DFT results

Crystal, Symmetry, Theory, Result
hexagonal LiZnSb, P63mc, DFT (r2SCAN), electron effective mass mn* (density of states) 0.93 m₀; effective density of states for electrons at T = 300 K 2.2e+19 per cm³; energy difference between the first and second conduction bands 0.16 eV; effective mass of a hole (m*h) 0.24 m₀; valence band DOS mass 0.50 m₀; effective valence band density of states (300 K) 8.7e+18 per cm³
F1 O3 V2, C2, r2SCAN+U, electron effective mass mn* (density of states) 4.9 m₀; effective density of states for electrons at T = 300 K 2.7e+20 per cm³; energy offset of the next same-spin conduction band 0.02 eV; energy separation to the opposite-spin conduction band minimum 1.17 eV; effective mass of a hole (m*h) 9.0 m₀; valence band DOS mass 9.9 m₀
Rb1 S1 Sb1 Se1, P-1, r2SCAN+rVV10, electron effective mass mn* (density of states) 1.4 m₀; effective density of states for electrons at T = 300 K 4.1e+19 per cm³; energy difference between the first and second conduction bands 0.14 eV; effective mass of a hole (m*h) 2.8 m₀; valence band DOS mass 2.9 m₀; effective valence band density of states (300 K) 1.3e+20 per cm³
Bi1 Mn1 O3, Pnma, r2SCAN+U, electron effective mass mn* (density of states) 3.5 m₀; effective density of states for electrons at T = 300 K 1.6e+20 per cm³; energy offset of the next same-spin conduction band 0.43 eV; energy separation to the opposite-spin conduction band minimum 1.96 eV; effective mass of a hole (m*h) 1.7 m₀; valence band DOS mass 3.3 m₀
Bi2 Cs4 O5, Cm, r2SCAN+rVV10, electron effective mass mn* (density of states) 3.4 m₀; effective density of states for electrons at T = 300 K 1.6e+20 per cm³; energy difference between the first and second conduction bands 0.31 eV; effective mass of a hole (m*h) 7.8 m₀; valence band DOS mass 12 m₀; effective valence band density of states (300 K) 1e+21 per cm³
La1 O4 Ta1, Cmc21, DFT (r2SCAN), electron effective mass mn* (density of states) 1.8 m₀; effective density of states for electrons at T = 300 K 5.8e+19 per cm³; energy difference between the first and second conduction bands 0.00 eV; effective mass of a hole (m*h) 3.5 m₀; valence band DOS mass 11 m₀; effective valence band density of states (300 K) 8.8e+20 per cm³
Ti3Ni4Sb4, I-42m, DFT (r2SCAN), electron effective mass mn* (density of states) 2.6 m₀; effective density of states for electrons at T = 300 K 1e+20 per cm³; energy difference between the first and second conduction bands 0.00 eV; effective mass of a hole (m*h) 0.99 m₀; valence band DOS mass 2.8 m₀; effective valence band density of states (300 K) 1.2e+20 per cm³
NaHCl2, R-3m, DFT (r2SCAN), electron effective mass mn* (density of states) 0.46 m₀; effective density of states for electrons at T = 300 K 7.8e+18 per cm³; energy difference between the first and second conduction bands 1.53 eV; effective mass of a hole (m*h) 1.4 m₀; valence band DOS mass 7.1 m₀; effective valence band density of states (300 K) 4.7e+20 per cm³
Ba1 Cd1 Cs2 I6, Fm-3m, r2SCAN+rVV10, electron effective mass mn* (density of states) 0.36 m₀; effective density of states for electrons at T = 300 K 5.3e+18 per cm³; energy difference between the first and second conduction bands 1.32 eV; effective mass of a hole (m*h) 1.5 m₀; valence band DOS mass 6.0 m₀; effective valence band density of states (300 K) 3.7e+20 per cm³
Li1 Mn1 P1, P4/nmm, DFT (r2SCAN), electron effective mass mn* (density of states) 6.7 m₀; effective density of states for electrons at T = 300 K 4.3e+20 per cm³; energy offset of the next same-spin conduction band 0.00 eV; effective mass of a hole (m*h) 1.0 m₀; valence band DOS mass 2.6 m₀; effective valence band density of states (300 K) 1.1e+20 per cm³
C18H15NO4, P-1, r2SCAN+rVV10, electron effective mass mn* (density of states) 2.7 m₀; effective density of states for electrons at T = 300 K 1.1e+20 per cm³; energy difference between the first and second conduction bands 0.09 eV; effective mass of a hole (m*h) 8.5 m₀; valence band DOS mass 6.3 m₀; effective valence band density of states (300 K) 4e+20 per cm³
Ba3 Sr1 Te4, Cmmm, r2SCAN+rVV10, electron effective mass mn* (density of states) 0.83 m₀; effective density of states for electrons at T = 300 K 1.9e+19 per cm³; energy difference between the first and second conduction bands 0.01 eV; effective mass of a hole (m*h) 0.65 m₀; valence band DOS mass 1.5 m₀; effective valence band density of states (300 K) 4.4e+19 per cm³
Tl2PbTa2O7, I4/mmm, DFT (r2SCAN), electron effective mass mn* (density of states) 1.8 m₀; effective density of states for electrons at T = 300 K 5.9e+19 per cm³; energy difference between the first and second conduction bands 0.00 eV; effective mass of a hole (m*h) 0.97 m₀; valence band DOS mass 3.0 m₀; effective valence band density of states (300 K) 1.3e+20 per cm³
Cr2 Ga1 Na3 O6, C2/m, r2SCAN+U, electron effective mass mn* (density of states) 10 m₀; effective density of states for electrons at T = 300 K 8.5e+20 per cm³; energy offset of the next same-spin conduction band 0.10 eV; effective mass of a hole (m*h) 8.9 m₀; valence band DOS mass 20 m₀; effective valence band density of states (300 K) 2.2e+21 per cm³
Tl2SeBr2Cl4, I4/mmm, r2SCAN+rVV10, electron effective mass mn* (density of states) 1.3 m₀; effective density of states for electrons at T = 300 K 3.5e+19 per cm³; energy difference between the first and second conduction bands 1.15 eV; effective mass of a hole (m*h) 2.2 m₀; valence band DOS mass 3.1 m₀; effective valence band density of states (300 K) 1.4e+20 per cm³
Pb1 Rb2 S8 U3, R3m, r2SCAN+rVV10, electron effective mass mn* (density of states) 5.4 m₀; effective density of states for electrons at T = 300 K 3.1e+20 per cm³; energy offset of the next same-spin conduction band 0.04 eV; energy separation to the opposite-spin conduction band minimum 0.64 eV; effective mass of a hole (m*h) 11 m₀; valence band DOS mass 7.5 m₀